Simulation summary

[scalar-relativistic r2SCAN] isolated neutral F–S diatomic system, most stable electronic state found within the spin-unrestricted approach: spin-squared expectation value ⟨S²⟩ at 0.35 Å = 0.75, spin-squared expectation value ⟨S²⟩ at 0.4 Å = 0.75, spin-squared expectation value ⟨S²⟩ at 0.45 Å = 0.75, spin-squared expectation value ⟨S²⟩ at 0.5 Å = 0.75, spin-squared expectation value ⟨S²⟩ at 0.6 Å = 0.76, spin-squared expectation value ⟨S²⟩ at 0.7 Å = 0.76
[scalar-relativistic r2SCAN] isolated neutral Li–Nb diatomic system, most stable electronic state found within the spin-unrestricted approach: spin-squared expectation value ⟨S²⟩ at 1.4 Å = 2.01, spin-squared expectation value ⟨S²⟩ at 1.5 Å = 12, spin-squared expectation value ⟨S²⟩ at 1.6 Å = 12, spin-squared expectation value ⟨S²⟩ at 1.8 Å = 12, spin-squared expectation value ⟨S²⟩ at 2 Å = 12, spin-squared expectation value ⟨S²⟩ at 2.2 Å = 12
[scalar-relativistic r2SCAN] isolated neutral Os–Pb diatomic system, most stable electronic state found within the spin-unrestricted approach: spin-squared expectation value ⟨S²⟩ at 1.6 Å = 2.03, spin-squared expectation value ⟨S²⟩ at 1.8 Å = 2.03, spin-squared expectation value ⟨S²⟩ at 2 Å = 2.07, spin-squared expectation value ⟨S²⟩ at 2.2 Å = 2.17, spin-squared expectation value ⟨S²⟩ at 2.4 Å = 2.42
[scalar-relativistic r2SCAN] an isolated pair of neutral S and Ni atoms, lowest electronic state found, spin-unrestricted: spin-squared expectation value ⟨S²⟩ at 0.5 Å = 0.00, spin-squared expectation value ⟨S²⟩ at 0.6 Å = 0.13, spin-squared expectation value ⟨S²⟩ at 0.7 Å = 0.00, spin-squared expectation value ⟨S²⟩ at 0.8 Å = 0.00, spin-squared expectation value ⟨S²⟩ at 0.9 Å = 0.00, spin-squared expectation value ⟨S²⟩ at 1 Å = 2.01
[scalar-relativistic r2SCAN] an isolated pair of neutral Co and Te atoms, lowest electronic state found, spin-unrestricted: spin-squared expectation value ⟨S²⟩ at 2.2 Å = 3.78
[scalar-relativistic r2SCAN] isolated neutral S–Ba diatomic system, most stable electronic state found within the spin-unrestricted approach: spin-squared expectation value ⟨S²⟩ at 0.6 Å = 2.01, spin-squared expectation value ⟨S²⟩ at 0.7 Å = 2.01, spin-squared expectation value ⟨S²⟩ at 0.8 Å = 2.01, spin-squared expectation value ⟨S²⟩ at 0.9 Å = 2.01, spin-squared expectation value ⟨S²⟩ at 1 Å = 2.00, spin-squared expectation value ⟨S²⟩ at 1.1 Å = 2.00
[scalar-relativistic r2SCAN] isolated neutral Ru–Ir diatomic system, most stable electronic state found within the spin-unrestricted approach: spin-squared expectation value ⟨S²⟩ at 0.4 Å = 3.82, spin-squared expectation value ⟨S²⟩ at 0.45 Å = 3.76, spin-squared expectation value ⟨S²⟩ at 0.5 Å = 3.76, spin-squared expectation value ⟨S²⟩ at 0.6 Å = 8.75, spin-squared expectation value ⟨S²⟩ at 0.7 Å = 8.75, spin-squared expectation value ⟨S²⟩ at 0.8 Å = 8.76
[scalar-relativistic r2SCAN] an isolated pair of neutral Na and Se atoms, lowest electronic state found, spin-unrestricted: spin-squared expectation value ⟨S²⟩ at 0.5 Å = 0.75, spin-squared expectation value ⟨S²⟩ at 0.6 Å = 0.76, spin-squared expectation value ⟨S²⟩ at 0.7 Å = 0.76, spin-squared expectation value ⟨S²⟩ at 0.8 Å = 0.76, spin-squared expectation value ⟨S²⟩ at 0.9 Å = 0.76, spin-squared expectation value ⟨S²⟩ at 1 Å = 0.76
[scalar-relativistic r2SCAN] isolated neutral I–Xe diatomic system, most stable electronic state found within the spin-unrestricted approach: spin-squared expectation value ⟨S²⟩ at 0.35 Å = 0.75, spin-squared expectation value ⟨S²⟩ at 0.4 Å = 0.75, spin-squared expectation value ⟨S²⟩ at 0.45 Å = 0.75, spin-squared expectation value ⟨S²⟩ at 0.5 Å = 0.75, spin-squared expectation value ⟨S²⟩ at 0.6 Å = 1.75, spin-squared expectation value ⟨S²⟩ at 0.7 Å = 0.76
[scalar-relativistic r2SCAN] an isolated pair of neutral He and Sn atoms, lowest electronic state found, spin-unrestricted: spin-squared expectation value ⟨S²⟩ at 0.1 Å = 2.01, spin-squared expectation value ⟨S²⟩ at 0.125 Å = 2.01, spin-squared expectation value ⟨S²⟩ at 0.15 Å = 2.01, spin-squared expectation value ⟨S²⟩ at 0.2 Å = 2.01, spin-squared expectation value ⟨S²⟩ at 0.25 Å = 2.01, spin-squared expectation value ⟨S²⟩ at 0.3 Å = 2.01
[scalar-relativistic r2SCAN] isolated neutral S–Lu diatomic system, most stable electronic state found within the spin-unrestricted approach: spin-squared expectation value ⟨S²⟩ at 2 Å = 0.75
[scalar-relativistic r2SCAN] an isolated pair of neutral Ag and Bi atoms, lowest electronic state found, spin-unrestricted: spin-squared expectation value ⟨S²⟩ at 0.9 Å = 0.00, spin-squared expectation value ⟨S²⟩ at 1 Å = 0.00, spin-squared expectation value ⟨S²⟩ at 1.1 Å = 0.00, spin-squared expectation value ⟨S²⟩ at 1.2 Å = 0.00, spin-squared expectation value ⟨S²⟩ at 1.3 Å = 2.01, spin-squared expectation value ⟨S²⟩ at 1.4 Å = 2.01
[scalar-relativistic r2SCAN] isolated neutral Na–Fe diatomic system, most stable electronic state found within the spin-unrestricted approach: spin-squared expectation value ⟨S²⟩ at 0.45 Å = 0.78, spin-squared expectation value ⟨S²⟩ at 0.5 Å = 0.78, spin-squared expectation value ⟨S²⟩ at 0.6 Å = 0.76, spin-squared expectation value ⟨S²⟩ at 0.7 Å = 0.76, spin-squared expectation value ⟨S²⟩ at 0.8 Å = 0.77, spin-squared expectation value ⟨S²⟩ at 0.9 Å = 0.79
[scalar-relativistic r2SCAN] isolated neutral C–Te diatomic system, most stable electronic state found within the spin-unrestricted approach: spin-squared expectation value ⟨S²⟩ at 1 Å = 2.01, spin-squared expectation value ⟨S²⟩ at 1.1 Å = 0.00, spin-squared expectation value ⟨S²⟩ at 1.2 Å = 0.00, spin-squared expectation value ⟨S²⟩ at 1.3 Å = 0.00, spin-squared expectation value ⟨S²⟩ at 1.4 Å = 0.00, spin-squared expectation value ⟨S²⟩ at 1.5 Å = 0.00
[scalar-relativistic r2SCAN] isolated neutral Al–Re diatomic system, most stable electronic state found within the spin-unrestricted approach: spin-squared expectation value ⟨S²⟩ at 2 Å = 6.15, spin-squared expectation value ⟨S²⟩ at 2.2 Å = 6.30
[scalar-relativistic r2SCAN] isolated neutral H–Ag diatomic system, most stable electronic state found within the spin-unrestricted approach: spin-squared expectation value ⟨S²⟩ at 1.2 Å = 0.00, spin-squared expectation value ⟨S²⟩ at 1.3 Å = 0.00
[scalar-relativistic r2SCAN] isolated neutral Ba–Pb diatomic system, most stable electronic state found within the spin-unrestricted approach: spin-squared expectation value ⟨S²⟩ at 1.5 Å = 0.00, spin-squared expectation value ⟨S²⟩ at 1.6 Å = 0.00, spin-squared expectation value ⟨S²⟩ at 1.8 Å = 0.00, spin-squared expectation value ⟨S²⟩ at 2 Å = 0.00, spin-squared expectation value ⟨S²⟩ at 2.2 Å = 0.00, spin-squared expectation value ⟨S²⟩ at 2.4 Å = 0.00
[scalar-relativistic r2SCAN] isolated neutral Al–Cl diatomic system, most stable electronic state found within the spin-unrestricted approach: spin-squared expectation value ⟨S²⟩ at 1.5 Å = 0.00, spin-squared expectation value ⟨S²⟩ at 1.6 Å = 0.00, spin-squared expectation value ⟨S²⟩ at 1.8 Å = 0.00
[scalar-relativistic r2SCAN] an isolated pair of neutral Pb and Bi atoms, lowest electronic state found, spin-unrestricted: spin-squared expectation value ⟨S²⟩ at 0.45 Å = 0.75, spin-squared expectation value ⟨S²⟩ at 0.5 Å = 3.76, spin-squared expectation value ⟨S²⟩ at 0.6 Å = 0.76, spin-squared expectation value ⟨S²⟩ at 0.7 Å = 3.76, spin-squared expectation value ⟨S²⟩ at 0.8 Å = 3.76, spin-squared expectation value ⟨S²⟩ at 0.9 Å = 1.55
[scalar-relativistic r2SCAN] isolated neutral P–K diatomic system, most stable electronic state found within the spin-unrestricted approach: spin-squared expectation value ⟨S²⟩ at 1 Å = 0.00, spin-squared expectation value ⟨S²⟩ at 1.1 Å = 0.00, spin-squared expectation value ⟨S²⟩ at 1.2 Å = 0.00, spin-squared expectation value ⟨S²⟩ at 1.3 Å = 0.00, spin-squared expectation value ⟨S²⟩ at 1.4 Å = 0.00, spin-squared expectation value ⟨S²⟩ at 1.5 Å = 0.00
[scalar-relativistic r2SCAN] isolated neutral Mg–Y diatomic system, most stable electronic state found within the spin-unrestricted approach: spin-squared expectation value ⟨S²⟩ at 0.2 Å = 0.75, spin-squared expectation value ⟨S²⟩ at 0.25 Å = 0.75, spin-squared expectation value ⟨S²⟩ at 0.3 Å = 0.75, spin-squared expectation value ⟨S²⟩ at 0.35 Å = 0.75, spin-squared expectation value ⟨S²⟩ at 0.4 Å = 0.75, spin-squared expectation value ⟨S²⟩ at 0.45 Å = 0.75
[scalar-relativistic r2SCAN] isolated neutral Ca–Ga diatomic system, most stable electronic state found within the spin-unrestricted approach: spin-squared expectation value ⟨S²⟩ at 0.2 Å = 3.76, spin-squared expectation value ⟨S²⟩ at 0.25 Å = 3.76, spin-squared expectation value ⟨S²⟩ at 0.3 Å = 0.75, spin-squared expectation value ⟨S²⟩ at 0.35 Å = 0.75, spin-squared expectation value ⟨S²⟩ at 0.4 Å = 0.75, spin-squared expectation value ⟨S²⟩ at 0.45 Å = 0.75
[scalar-relativistic r2SCAN] isolated neutral Te–W diatomic system, most stable electronic state found within the spin-unrestricted approach: spin-squared expectation value ⟨S²⟩ at 0.4 Å = 2.01, spin-squared expectation value ⟨S²⟩ at 0.45 Å = 1.06, spin-squared expectation value ⟨S²⟩ at 0.5 Å = 2.00, spin-squared expectation value ⟨S²⟩ at 0.6 Å = 0.00, spin-squared expectation value ⟨S²⟩ at 0.7 Å = 0.00, spin-squared expectation value ⟨S²⟩ at 0.8 Å = 0.00
[scalar-relativistic r2SCAN] an isolated pair of neutral Kr and Pt atoms, lowest electronic state found, spin-unrestricted: spin-squared expectation value ⟨S²⟩ at 0.8 Å = 0.00, spin-squared expectation value ⟨S²⟩ at 0.9 Å = 0.00, spin-squared expectation value ⟨S²⟩ at 1 Å = 0.00, spin-squared expectation value ⟨S²⟩ at 1.1 Å = 0.00, spin-squared expectation value ⟨S²⟩ at 1.2 Å = 0.00, spin-squared expectation value ⟨S²⟩ at 1.3 Å = 0.00